Computed values

hydroxylated monoclinic HfO2(-111), with 2.3 terminal OH and 2.3 bridging OH per nm², reaction [C4H9S]* + MoO2Cl2 → Cl* + [C4H9S]MoO2Cl* at a full inhibitor layer of butanethiol (bound by BuSH + OH* → C4H9S* + H2O; 3.8 per nm²), less one molecule per cell,, 1.31 nm² cell, gas at 10 Pa
functional: transition-state theory on rev-vdW-DF2//r²SCAN+rVV10
remark: not checked against measurements; from a constrained structure, not a true saddle; in the adsorbed product the ligand only bridges to the surface; with estimated vibrations
log10 of the reverse rate constant in s⁻¹ at 400 °C: 7.3

clean W(110), reaction HfCp(NMe2)3 → Hf(C5H5)(NMe2)2* + NMe2* (HfCp(NMe2)3 = (cyclopentadienyl)tris(dimethylamido)hafnium) at a full inhibitor layer of butanethiol (bound by BuSH → C4H9S* + ½ H2; 6.1 per nm²), 1.48 nm² supercell, gas pressure 10 Pa
functional: transition-state theory on optB88-vdW//r²SCAN+rVV10
remark: not checked against measurements; from a constrained structure, not a true saddle; the final products' energy is unknown; with estimated vibrations
log10 of the site-normalized net reaction rate in s⁻¹ at 150 °C, with competing channels neglected: -111.5
log10 of the site-normalized net reaction rate in s⁻¹ at 250 °C, with competing channels neglected: -91.5
log10 of the site-normalized net reaction rate in s⁻¹ at 350 °C, with competing channels neglected: -78.0

clean Pt(111), reaction [C4H7O]* + Ru(tmm)(CO)3 → [C4H7O]Ru(tmm)(CO)2* + CO (Ru(tmm)(CO)3 = tricarbonyl(trimethylenemethane)ruthenium) at a full inhibitor layer of butanal (bound by butanal → C4H7O* + ½ H2; 5.4 per nm²), less one molecule per cell,, 1.67 nm² supercell, gas pressure 10 Pa
functional: transition-state theory on r²SCAN+rVV10
remark: not checked against measurements; an unconfirmed saddle; the reference layer relaxed to a lower form; with estimated vibrations
log10 A (s⁻¹), reaction from the adsorbed state, 250 °C: 11.8

amorphous MoO3 with 4.1 OH per nm² (a model of molybdenum's native oxide), carrying the product of Ru(chd)(CO)3 → Ru(chd)(CO)2* + CO, H2 adsorbed, 1.46 nm² cell, gas at 10 Pa
functional: transition-state theory on r²SCAN+rVV10
remark: not checked against measurements; one patch of a glass that a learned potential made; the precursor's own reaction is doubtful
log10 of the equilibrium fractional coverage of the molecular (non-dissociated) precursor state at 250 °C, ignoring its reactions: -8.8

low-cristobalite SiO2(101) carrying 4.9 surface-bound Cl per nm², MoCl5 adsorbed, simulation cell cross-section 1.63 nm²
functional: r²SCAN+rVV10
adsorption-induced change in cell dipole moment, positive with the positive end outward: 0.19 e Å
shift in the adsorption energy due to zero-point vibrations: 0.02 eV
harmonic-limit adsorption entropy at 250 °C, 1 bar: -172 J/(mol K)

clean Cu(111), bis(diethylamino)silane adsorbed on a full inhibitor layer of butanethiol (bound by BuSH → C4H9S* + ½ H2; 6.1 per nm²), less one molecule per cell,, simulation cell cross-section 1.48 nm²
functional: transition-state theory on optB88-vdW//r²SCAN+rVV10
remark: not checked against measurements; with estimated vibrations
150 °C rate constant for desorption as the intact molecule, as log10(k/s⁻¹): 8.9
250 °C rate constant for desorption as the intact molecule, as log10(k/s⁻¹): 10.8
350 °C rate constant for desorption as the intact molecule, as log10(k/s⁻¹): 12.1

OH-terminated amorphous Al2O3 (7.2 OH nm⁻²), MoO2Cl2 adsorbed on a full inhibitor layer of trimethoxy(phenyl)silane (bound by SiPh(OMe)3 + H* → SiC8H11O2* + CH4O; 1.8 per nm²), simulation cell cross-section 1.11 nm²
functional: transition-state theory on HSE06-D3(BJ)//r²SCAN+rVV10
remark: not checked against measurements; one patch of a glass that a learned potential made; the slab has a lower form; with estimated vibrations
Arrhenius desorption activation energy of the intact molecule at 400 °C: 0.88 eV
250 °C rate constant for desorption as the intact molecule, as log10(k/s⁻¹): 10.0
400 °C rate constant for desorption as the intact molecule, as log10(k/s⁻¹): 11.9
550 °C rate constant for desorption as the intact molecule, as log10(k/s⁻¹): 13.1

Si(110):H with one Si–H bond per top-layer atom, reaction Si-H* + Hf(NEtMe)4 → Si-NEtMe* + HfH(NEtMe)3 (Hf(NEtMe)4 = tetrakis(ethylmethylamido)hafnium), simulation cell cross-section 1.25 nm²
functional: ωB97M-V//r²SCAN+rVV10
remark: r2SCAN+rVV10 missed its lab check on barriers; crowded by its periodic images; from a constrained structure, not a true saddle
activation energy E_a referenced to the adsorbed state: 1.33 eV

clean Ru(10-10), bis(ethylcyclopentadienyl)ruthenium adsorbed on a full inhibitor layer of aniline (bound by aniline → C6H6N* + ½ H2; 3.3 per nm²), less one molecule per cell,, simulation cell cross-section 0.92 nm²
functional: r²SCAN+rVV10
remark: crowded by its periodic images; r2SCAN+rVV10's magnetism here may be an artefact
nearest-neighbour distance from the molecule's H to surface Ru: 2.41 Å
elevation of the precursor's Ru above the highest non-hydrogen atom of the undisturbed layer: 2.6 Å
q_Bader of the adsorbed molecule: -0.01 e

amorphous TiO2 (4.1 OH per nm²) after chemisorption of molybdenocene dihydride (MoCp2H2) as O-MoH(C5H5)2* at O-H* sites with release of H2, H2 adsorbed, 1.46 nm² supercell, gas pressure 10 Pa
functional: transition-state theory on HSE06-D3(BJ)//r²SCAN+rVV10
remark: not checked against measurements; one patch of a glass that a learned potential made
log10 of the equilibrium fractional coverage of the molecular (non-dissociated) precursor state at 250 °C, ignoring its reactions: -6.9

clean TiN(100) surface, reaction Ru(tmm)(CO)3 → Ru(tmm)(CO)2* + CO* (Ru(tmm)(CO)3 = tricarbonyl(trimethylenemethane)ruthenium) at a full inhibitor layer of CF3C2H4SH (bound by CF3C2H4SH → C3H4SF3* + ½ H2; 5.6 per nm²), simulation cell cross-section 1.78 nm²
functional: r²SCAN+rVV10
remark: not checked against measurements; from a constrained structure, not a true saddle
TS energy relative to separated reactants: 8.09 eV
activation energy E_a referenced to the adsorbed state: 8.38 eV
transition-state destabilization by the inhibitor (positive if raised), inhibited minus uninhibited surface at their respective best sites: 8.86 eV

model Ru native oxide: disordered RuO2 overlayer on Ru(0001), 3.8 OH per nm², reaction C2H3O2* → C2H3O* + O* at a full inhibitor layer of acetic acid (bound by AcOH + OH* → C2H3O2* + H2O; 3.8 per nm²), simulation cell cross-section 1.57 nm²
functional: transition-state theory on r²SCAN+rVV10
remark: this method missed its lab check on layers' densities and losses; a lower path may exist; faster ways of decomposing weren't searched; its electronic state is in doubt; one patch of a glass that a learned potential made; the loss may only thin the layer; the product can fall back, so it assumes a further step that takes 1 s; the products may lie far above their lowest places; with estimated vibrations
log10 of the site-normalized net reaction rate in s⁻¹ at 150 °C, with competing channels neglected: -19.2
log10 of the site-normalized net reaction rate in s⁻¹ at 250 °C, with competing channels neglected: -15.5
log10 of the site-normalized net reaction rate in s⁻¹ at 350 °C, with competing channels neglected: -13.0
log10 of the site-normalized net reaction rate in s⁻¹ at 450 °C, with competing channels neglected: -11.2

native cobalt oxide, modelled as wurtzite CoO(0001) with 5.7 bridging OH/nm², reaction O-H* + HfCp(NMe2)3 → O-Hf(C5H5)(NMe2)2* + HNMe2 (HfCp(NMe2)3 = (cyclopentadienyl)tris(dimethylamido)hafnium), 1.40 nm² supercell, gas pressure 10 Pa
functional: transition-state theory on rev-vdW-DF2//r²SCAN+rVV10
remark: this method missed its lab check on sticking probabilities; an upper limit; includes a rearrangement of the surface; no saddle was found; this method nearly closes the oxide's gap
log10 of the site-normalized net reaction rate in s⁻¹ at 150 °C, with competing channels neglected: 4.1
log10 of the site-normalized net reaction rate in s⁻¹ at 250 °C, with competing channels neglected: 4.1
log10 of the site-normalized net reaction rate in s⁻¹ at 350 °C, with competing channels neglected: 4.0
log10 of the site-normalized net reaction rate in s⁻¹ at 450 °C, with competing channels neglected: 4.0

a-Si3N4 with 4.3 NH2/nm² and 4.3 NH/nm², reaction N-H* + HfCp(NMe2)3 → N-Hf(C5H5)(NMe2)2* + HNMe2 (HfCp(NMe2)3 = (cyclopentadienyl)tris(dimethylamido)hafnium), 1.16 nm² supercell, gas pressure 10 Pa
functional: transition-state theory on r²SCAN+rVV10
remark: this method missed its lab check on sticking probabilities; a lower, reacted state exists; its edge-sharing tetrahedra may be unusually reactive; one patch of a glass that a learned potential made; the slab has a lower form
Arrhenius activation energy at 250 °C, relative to the adsorbed state: 0.52 eV
log10 A (s⁻¹), reaction from the adsorbed state, 250 °C: 11.1
log10(k/s⁻¹) from the adsorbed state at 250 °C: 6.1
log10 of the reverse rate constant in s⁻¹ at 250 °C: 10.0
log10 of the reactive sticking coefficient at 250 °C: -3.7

clean Mo(110), reaction [C4H9S]* + Mo(CO)6 → [C4H9S]Mo(CO)5* + CO at a full inhibitor layer of butanethiol (bound by BuSH → C4H9S* + ½ H2; 5.9 per nm²), 1.54 nm² supercell, gas pressure 10 Pa
functional: transition-state theory on r²SCAN+rVV10
remark: not checked against measurements; a structure isn't fully relaxed; from a constrained structure, not a true saddle; with estimated vibrations
log10(k/s⁻¹) from the adsorbed state at 250 °C: -35.9

pristine cubic TaN(100), distorted, reaction MoCl5 → MoCl4* + Cl*, 1.54 nm² supercell, gas pressure 10 Pa
functional: transition-state theory on optB88-vdW//r²SCAN+rVV10
remark: r2SCAN+rVV10 missed its lab check on sticking probabilities; a structure isn't fully relaxed; from a constrained structure, not a true saddle; includes a rearrangement of the surface; its electronic state is in doubt; the ideal slab's distortion is peculiar to this cell; with estimated vibrations
base-10 logarithm of the per-site forward rate in s⁻¹ at 250 °C, assuming no reverse reaction: 4.1